rhombohedral Al₅As₂PSb₂ (space group R3m, rhombohedral) | revTPSS (remark: doubtful: it includes the strain energy of another functional's geometry) | formation energy per atom -0.3 eV atom⁻¹